## Ba<sub>2</sub>LaLuPd<sub>4</sub>P<sub>4</sub> (space group C2/m)
HSE06 results
mean density of states in a window of roughly ±0.4 eV centred on E<sub>F</sub>: 0.206 states/eV per atom
energy of mixing ΔE<sub>mix</sub> (reference states: BaLaPd<sub>2</sub>P<sub>2</sub> and BaLuPd<sub>2</sub>P<sub>2</sub>, both in space group P-3m1): 12.66 meV/atom

## Ta<sub>4</sub>ZrNbW<sub>2</sub>Co<sub>4</sub> (space group Amm2), +1.5% biaxial strain parallel to (001), zero out-of-plane strain
PBEsol results
mean density of states in a window of roughly ±0.4 eV centred on E<sub>F</sub>: 0.970 states/eV per atom
E(ε) − E(0): 10.45 meV/atom
half-trace of the in-plane stress tensor (compression negative): 7.132 GPa